First-principles data

Compound, Space group, System, Method, Remark, Result
rhombohedral perovskite LaAlO3, -, "Ti_La defect, 1 of 8 replaced", r2SCAN+D3(BJ), -, net spin moment of the cell 1 μB
CoAl11, P-3m1, "neutral Va_Al defect (site 4 of 6), 48 atoms per supercell", PBEsol, doubtful, net spin moment of the cell 2.494 μB
Li3TaO4, P2/c, "Pt substituting for Li (site 3 of 3), 1 in 12", LDA, -, net spin moment of the cell 1 μB; largest spin moment on one atom 0.575 μB
YSc6GaN8, Pmm2, "neutral Va_Sc defect (site 5 of 6), 32 atoms per supercell", r2SCAN, "doubtful: the moment doesn't fit the electron count, so bands are partly filled on this k-mesh", net spin moment of the cell 2.253 μB; largest spin moment on one atom 0.433 μB
MgScTaO5, Amm2, "F_O defect (site 2 of 6), 1 of 30 replaced", r2SCAN, -, net spin moment of the cell 1 μB; largest spin moment on one atom 0.204 μB
In6NPAs4, Pm, "neutral Va_In defect (site 1 of 6), 24 atoms per supercell", LDA, doubtful, net spin moment of the cell 0.000 μB; largest spin moment on one atom 0.000 μB
In4AlN5, Cm, "neutral In vacancy (site 2 of 4), 30-atom cell", r2SCAN+D3(BJ)-ATM, -, net spin moment of the cell 3 μB; largest spin moment on one atom 0.701 μB
CsRb4I5, R-3m, "Sr_Rb defect (site 2 of 2), 1 of 12 replaced", PBEsol, "doubtful: the moment doesn't fit the electron count, so bands are partly filled on this k-mesh", net spin moment of the cell 0.556 μB; largest spin moment on one atom 0.028 μB
Li8N2Te, I41md, "P substituting for Te, 1 in 4", PBEsol, "doubtful: the moment doesn't fit the electron count, so bands are partly filled on this k-mesh", net spin moment of the cell 0.666 μB; largest spin moment on one atom 0.081 μB
kyanite (Al2SiO5), P-1, "Be substituting for Si (site 1 of 2), 1 in 4", PBEsol, -, net spin moment of the cell 2 μB; largest spin moment on one atom 0.357 μB
In2Ga5P3Sb4, Cm, "O_P defect (next to 4 In), 1 of 9 replaced", r2SCAN+D4, doubtful, net spin moment of the cell 0.000 μB; largest spin moment on one atom 0.000 μB
TiP2O6F2, P-3, "Ge_P defect, 1 of 6 replaced", r2SCAN+rVV10, "doubtful: the moment doesn't fit the electron count, so bands are partly filled on this k-mesh", net spin moment of the cell 0.778 μB; largest spin moment on one atom 0.049 μB
Mg2SnZnO4, Pmm2, "Cu_Zn defect, 1 of 4 replaced", r2SCAN+D3(BJ), -, net spin moment of the cell 1 μB; largest spin moment on one atom 0.515 μB
Y2CI2, R-3m, "neutral Y vacancy, 35-atom cell", LDA, "doubtful: the moment doesn't fit the electron count, so bands are partly filled on this k-mesh", net spin moment of the cell 2 μB; largest spin moment on one atom 0.513 μB
LiNbFeSn, F-43m, "neutral Nb-on-Fe antisite, 32-atom cell", PBEsol, doubtful, net spin moment of the cell 0.378 μB; largest spin moment on one atom 0.064 μB
B-Nb2O5, C2/c, "Ga_Nb defect, 1 of 8 replaced", mTASK, -, net spin moment of the cell 2 μB; largest spin moment on one atom 0.787 μB
MgO, Fm-3m, "Ni substituting for Mg, 1 in 27", mBJ, -, net spin moment of the cell 2 μB; largest spin moment on one atom 1.775 μB
Al7NAs6, R3, "neutral Va_Al defect (site 3 of 3), 42 atoms per supercell", r2SCAN, "doubtful: the moment doesn't fit the electron count, so bands are partly filled on this k-mesh", net spin moment of the cell 1.5 μB; largest spin moment on one atom 0.292 μB
rock-salt PbTe, -, "Nb_Pb defect, 1 of 16 replaced", HSE06, -, net spin moment of the cell 3 μB; largest spin moment on one atom 2.056 μB
SiSSe, P-1, "As_S defect, 1 of 12 replaced", rVV10, -, net spin moment of the cell 1 μB; largest spin moment on one atom 0.356 μB
K2H2AlOF5, Cmcm, "Co_Al defect, 1 of 4 replaced", r2SCAN+rVV10, doubtful: it relaxed to a cell whose proportions differ from the given one's by over 8%, net spin moment of the cell 4 μB; largest spin moment on one atom 3.162 μB
BaPb2C2O6F2, R-3m, "Cu substituting for Pb, 1 in 8", r2SCAN+D3(BJ), -, net spin moment of the cell 1 μB; largest spin moment on one atom 0.664 μB
PtSeTe, C2/m, "V substituting for Pt (next to 6 Se), 1 in 12", HSE06+D3(BJ), -, net spin moment of the cell 2.041 μB; largest spin moment on one atom 1.953 μB
MgSiO3 post-perovskite, Cmcm, "Cr substituting for Si, 1 in 12", r2SCAN, -, net spin moment of the cell 2 μB; largest spin moment on one atom 1.826 μB